Simulation summary

crystal  space group  case  theory  remark  result
excess W atom in non-crystalline Ni<sub>50</sub>Zr<sub>50</sub>  -  optimized from starting points in the largest free-volume pockets, avg. over sites  RPBE on r2SCAN geometries  the same calculation in r2SCAN missed its lab check; a learned potential made the glass; single hops understate the barrier to diffusion  energy barrier of the most facile single hop 1.13 eV
a-In–Ga–Zn–O with cation ratio In:Ga:Zn = 2:1:2  -  In atom (with a share of the trapped electrons; neighbours O at 2.10, 2.15, 2.32 and 2.49 Å; nearest metal Zn at 2.54 Å; 1.97 Å from the defect) at an O vacancy with one H 2.2 Å away (charge -1; as H on metal; the missing O was bonded to 2 In and 1 Zn; the metals nearest to the vacant site are Zn at 1.7 Å, In at 2.0 Å, In at 2.4 Å, Zn at 2.9 Å and Ga at 3.5 Å)  HSE06 ΔSCF on r2SCAN geometries  not checked against measurements; a learned potential made the glass; metals trap two of the electrons, and in HSE06 such forms are almost never as stable as charge +1; without the cell's charged background, about 0.2 eV higher per unit of positive charge  core-electron binding energy shift ΔCEBE of In 3d from the In mean in the defect-free film -0.55 eV
cyclo-CH<sub>2</sub>CH<sub>2</sub>CH<sub>2</sub>CH<sub>2</sub>CH<sub>2</sub> adsorbed on the Si/Ti-terminated Ti<sub>5</sub>Si<sub>3</sub>(0001) surface  -  -  detailed balance with unit sticking on rev-vdW-DF2  this method missed its lab check on binding energies; the program warned about an electronic state  log10 of the rate constant for desorption in s⁻¹ at 200 °C 10.7; log10 of the rate constant for desorption in s⁻¹ at 300 °C 11.8; log10 of the rate constant for desorption in s⁻¹ at 400 °C 12.6
SiMe3F adsorbed on bare monoclinic ZrO2(-111)  -  coverage 0.75 per nm², reacted: split into SiC3H9 (on O) and F (on Zr), 1 Si-F bond opened  ωB97M-V//r2SCAN+rVV10  not checked against measurements; other products may be lower  ΔE<sub>ads</sub>, reactive, from the gas phase (exothermic < 0) -2.25 eV
aminated monoclinic HfO2(001), with 3.8 bridging NH2 and 3.8 bridging OH per nm²  -  band of the antisymmetric N-H stretch of weakly hydrogen-bonded NH2 bonded to two Hf (2 modes per cell) at the reacting site after the step N-H* + HfCl4 → N-HfCl3* + HCl, 1.1 nm² cell  r2SCAN+rVV10  not checked against measurements; the product may have lower forms  infrared band strength per cell for out-of-plane polarisation 0.2 km/mol
alpha-quartz GeO2  P3121  P on Ge's site next to Y on Ge's site, charge 0, C1 symmetry, atom: the defect's P, with 4 O as neighbours  r2SCAN  -  highest single-atom vibrational wavenumber with all other atoms frozen 826 cm-1; Einstein-oscillator wavenumber ν̃_E for one atom vibrating along its second-stiffest axis in an otherwise rigid lattice 710 cm-1; ν̃_E (softest axis, all other atoms fixed) 694 cm-1
ordered Ga<sub>0.25</sub>Al<sub>0.75</sub>P  #215  Fe<sub>Al</sub>, chemically ordered alloy  DD-RSH-CAM  this method missed its lab check  max. stable charge state q 0.00 e; lowest charge state that is stable -1 e
amorphous Ga-Zn oxide (Ga:Zn = 1:2)  -  O atom (bonded to 1 Ga and 2 Zn; 3.33 Å from the defect) at an O vacancy (charge +2; the missing O was bonded to 3 Zn; nearest metals Zn at 2.1 Å, Zn at 2.7 Å, Zn at 2.7 Å, Ga at 3.2 Å and Zn at 3.3 Å)  HSE06 on r2SCAN geometries  such values missed their lab check; a learned potential made the glass; includes a lasting rearrangement of the glass  electric quadrupole coupling constant C_Q of the O-17 nucleus 5.55 MHz
Ga1 In1 O4 Zn1  #10  Rh<sub>Ga</sub>, Ga and Zn ordered in rows, charge -1, spin 1/2, about Cs symmetry, nucleus: Rh with 5 O at 2.07 to 2.25 Å, part of the defect and with the most spin  PBEsol on HSE06 geometries  transition-metal guests' couplings missed their lab check; the orbital term is left out, and may be large  ¹⁰³Rh isotropic hyperfine coupling constant A<sub>iso</sub> -15.6 MHz; anisotropic ¹⁰³Rh hyperfine constant b (A∥ = a + 2b) -20.8 MHz
rhombohedral LaAlO3  R-3c  N on O's site, net spin 1 μB at charge +2 and 2 μB at charge +1, in a metastable form at charge +1  r2SCAN + one-dimensional multiphonon theory with HSE06 coupling  one charge is never the lowest (negative U); a lower electronic state was found; from an extrapolated curve; near or past the s-wave limit, so it only shows fast capture; such values missed their lab check badly, and real capture can be far faster  electron-capture cross section of the +2 charge state at room temperature, direct multiphonon process 3.6e-14 cm²
unmodified GaN (10-10) surface  -  ordered monolayer of the carboxylic acid C7H6O2 (R-COOH → RCOO* + H*, R = phenyl, H* on a surface anion), coverage 3.04 molecules nm⁻², 1 per surface cell  rev-vdW-DF2  -  ⟨N<sub>bonds</sub>⟩ (molecule–surface) 2 per molecule; avg. bond length, adsorbate O to substrate Ga 2.00 angstrom
a-In–Ga–Zn–O with cation ratio In:Ga:Zn = 1:1:2  -  O vacancy holding one H (charge 0; as H on metal; the missing O was bonded to 1 In and 2 Zn; nearest metals Zn at 1.7 Å, Zn at 2.0 Å, In at 2.3 Å, Zn at 3.0 Å and Zn at 3.1 Å)  r2SCAN  not checked against measurements; a learned potential made the glass; this form is never the stable one in HSE06  square root of the second central moment of the full EPR spectrum due to In, Ga and H hyperfine interactions 166.5 mT; rms EPR linewidth ΔB<sub>rms</sub> (whole pattern, In, Ga and H hyperfine structure, top-contributing nucleus left out) 48.0 mT; spin PR (fraction of the ~160-atom supercell) 0.050
gas-phase reaction RuF5 + HCOOH → Ru(HCOO)F4 + HF  -  -  ωB97M-V//ωB97X-D3(BJ)  this method missed its lab check on transition metals' reaction enthalpies  enthalpy change from reactants to products at 298 K -87.3 kJ/mol; ΔG<sub>rxn</sub> (100 °C, 1 bar) -71.5 kJ/mol; ΔG<sub>rxn</sub> (200 °C, 1 bar) -67.6 kJ/mol; ΔG<sub>rxn</sub> (300 °C, 1 bar) -64.0 kJ/mol; ΔG<sub>rxn</sub> (400 °C, 1 bar) -60.6 kJ/mol
unmodified RuO<sub>2</sub> (110) surface  -  ordered monolayer of the carboxylic acid C13H26O2 (R-COOH → RCOO* + H*, R = dodecyl, H* on a surface anion)  rev-vdW-DF2  not checked against measurements; r2SCAN+rVV10's magnetism here may be an artefact; a small difference, which magnifies errors; at one density or more, not every molecule is bonded to the surface; at one density or more, protons moved, so the layer isn't quite the equation's product; at one density or more, without spin, though the layer may be magnetic  grafting energy per additional molecule between grafting densities of 3.40 and 5.10 nm⁻² (negative = favourable) -1.7 eV
initially bare TiN(100), then modified (N replaced by O: 11.2 per nm²)  -  recoil ejection of O from the surface, kick along the outward normal to the O atom, which has 4 O-Ti bonds to the surface and is outermost, 0.71 nm² cell at 0 K  r2SCAN  not checked against measurements  frozen-geometry removal energy E<sub>rem</sub> of neutral O 8.81 eV
H<sub>2</sub> adsorbed on an IrSi(011) slab (axes b < a < c), Si-terminated and precovered with 8.9 Cl per nm²  -  lateral cell area: 1.57 nm²  r2SCAN+rVV10//rev-vdW-DF2  the same calculation in rev-vdW-DF2 missed its lab check on clean surfaces; it binds differently on the clean surface  ΔE<sub>ads</sub> relative to the clean surface (positive = weaker adsorption) -0.19 eV
the gas-phase protolysis Pt(CH3)2(cod) + PH3 → Pt(CH3)(PH2)(cod) + CH4  -  cod: 1,5-cyclooctadiene  PW6B95-D3(BJ)//ωB97X-D3(BJ)  the same calculation in ωB97M-V missed its lab check on activation energies  relative enthalpy ΔH of the singlet TS in step 1 of 2 at 298 K (separated reactants as zero) 91.6 kJ/mol
a vacancy of O at the 180° domain wall on (11-20) in wurtzite ZnO  -  the armchair inversion boundary, charge 0, one defect per 116 Å² of wall  HSE06 on r2SCAN+rVV10 geometries  not checked against measurements  trapping energy of the defect at the domain wall, positive if attractive 0.112 eV; magnitude of the energy change of the defect from one domain to the other 0.000 eV
reaction Al(Me-amd)(C2H5)2* → Al(Me-amd)(C2H5)* + C2H5* on Al-terminated Ni2Al3(10-11)  -  Me-amd: N,N'-dimethylacetamidinate  harmonic transition-state theory on rev-vdW-DF2  this method missed its lab check on barriers; further bonds break past the saddle  log10(k<sub>1</sub>/s⁻¹), forward step, T = 200 °C 6.5; log10(k<sub>1</sub>/s⁻¹), forward step, T = 300 °C 7.8; log10(k<sub>1</sub>/s⁻¹), forward step, T = 400 °C 8.7; log10 of the site-normalized backward rate constant in s⁻¹ at unit coverages, 300 °C -0.7; log10 γ at 300 °C, γ = reaction probability per gas-surface collision 0.0
loss of one O atom from adsorbed MoO<sub>2</sub>I<sub>2</sub> to the Mo(110) surface, leaving MoOI<sub>2</sub>* and O*, at an aluminum precoverage of 14.3 atoms per nm²  -  lateral cell area: 1.12 nm²  harmonic transition-state theory on RPBE//rev-vdW-DF2  it may split as it lands; may be too fast, as any rise to the separated fragments isn't counted  log10(k<sub>1</sub>/s⁻¹), forward step, T = 200 °C 8.3; log10(k<sub>1</sub>/s⁻¹), forward step, T = 300 °C 9.1; log10(k<sub>1</sub>/s⁻¹), forward step, T = 400 °C 9.6
GaAlAs2 (P-4m2) with Si on 6.25% of the Ga sites (6.8×10²⁰ cm⁻³)  -  ordered alloy, periodic array of neutral dopants, at the undoped r2SCAN lattice, no spin-orbit coupling  LAK on r2SCAN geometries  not checked against measurements  root-mean-square matrix element for electron scattering by dopants, multiplied by the cell volume, at wavevector transfer 1.11 Å⁻¹ and 0.00 eV from the band edge 100 eV Å³
cubic ZnSe  -  B<sub>Se</sub>, 1 × 10^20 defects per cm^3, each with charge -1 and 2 unpaired electrons, no phonon scattering by free carriers  r2SCAN + T-matrix and Boltzmann transport  this method missed its lab check on dopants that give free carriers; the defect's scattering is probably a little low; leaves out scattering by the defect's spin or reorientation  phonon thermal conductivity at 200 K 20.6 W/mK; phonon thermal conductivity at 400 K 10.7 W/mK; phonon thermal conductivity at 600 K 6.97 W/mK
c-Si  -  (Au<sub>Si</sub>–Na<sub>i</sub>) defect complex, charge -1, spin 1/2, about C1 symmetry, nucleus: Au with 4 Si at 2.33 to 2.50 Å and 1 Na at 2.57 Å, part of the defect, 2.5 Å from the atom with the most spin  DD-PBE0 on HSE06 geometries  -  spin density integrated over the atom's Voronoi cell 0.176 electrons
orthorhombic antipolar Hf<sub>0.25</sub>Zr<sub>0.75</sub>O<sub>2</sub> (space group No. 61, Pbca) containing calcium on 3.12% of its cation sites and charge-balancing oxygen vacancies on 1.56% of its O sites  -  unstressed, disorder represented by a single Zr<sub>24</sub>Hf<sub>7</sub>CaO<sub>63</sub> quasirandom cell  HSE06 on r2SCAN+rVV10 geometries  not checked against measurements  calculated energy band gap (counting any defect levels) 5.23 eV